crystal; space group; functional; result
K2MgF4; I4/mmm; DFT-r2SCAN; "electrons per atom (filled shells, K 3p) 6.0; band centre from the valence band top (filled shells, K 3p) -9.52 eV; electrons per atom (filled shells, F 2p) 5.8; band centre from the valence band top (filled shells, F 2p) -0.96 eV"
C9H13NO10; P-1; r²SCAN+rVV10; "electrons per atom (filled shells, C 2p) 2.4; band centre from the valence band top (filled shells, C 2p) -5.20 eV; electrons per atom (filled shells, H 1s) 0.5; band centre from the valence band top (filled shells, H 1s) -6.56 eV; electrons per atom (filled shells, O 2p) 4.7; band centre from the valence band top (filled shells, O 2p) -3.63 eV"
WCrP2; Pmc2_1; DFT-r2SCAN; "electrons per atom (filled shells, W 5d) 5.2; band centre from the Fermi level (filled shells, W 5d) -3.40 eV; electrons per atom (filled shells, Cr 3d) 5.2; band centre from the Fermi level (filled shells, Cr 3d) -2.39 eV; electrons per atom (filled shells, P 3p) 3.5; band centre from the Fermi level (filled shells, P 3p) -4.74 eV"
Y2O(CN2)2; C2/c; DFT-r2SCAN; "electrons per atom (filled shells, N 2p) 3.9; band centre from the valence band top (filled shells, N 2p) -3.16 eV"
MnGa2SeS3; P1; DFT-r2SCAN; "electrons per atom (filled shells, Mn 3d) 5.3; band centre from the valence band top (filled shells, Mn 3d) -2.43 eV; electrons per atom (filled shells, Ga 4s) 1.0; band centre from the valence band top (filled shells, Ga 4s) -7.58 eV; electrons per atom (filled shells, Ga 4p) 1.7; electrons per atom (filled shells, Se 4p) 4.6"
MnCoAs2; Pnnm; DFT-r2SCAN; "electrons per atom (filled shells, Mn 3d) 5.6; band centre from the Fermi level (filled shells, Mn 3d) -3.33 eV; electrons per atom (filled shells, Co 3d) 7.9; band centre from the Fermi level (filled shells, Co 3d) -2.03 eV; electrons per atom (filled shells, As 4s) 1.7; band centre from the Fermi level (filled shells, As 4s) -11.55 eV"
CaHfZrIr2; I-4m2; DFT-r2SCAN; "electrons per atom (filled shells, Hf 5d) 3.0; band centre from the Fermi level (filled shells, Hf 5d) -2.45 eV; electrons per atom (filled shells, Zr 4d) 3.1; band centre from the Fermi level (filled shells, Zr 4d) -2.50 eV; electrons per atom (filled shells, Ir 5d) 8.1; band centre from the Fermi level (filled shells, Ir 5d) -3.03 eV"
La3ScZn4; P4/mmm; DFT-r2SCAN; "electrons per atom (filled shells, La 5d) 2.7; band centre from the Fermi level (filled shells, La 5d) -1.57 eV; electrons per atom (filled shells, La 4f) 0.2; band centre from the Fermi level (filled shells, La 4f) -0.94 eV; electrons per atom (filled shells, Sc 3d) 2.0; band centre from the Fermi level (filled shells, Sc 3d) -1.41 eV"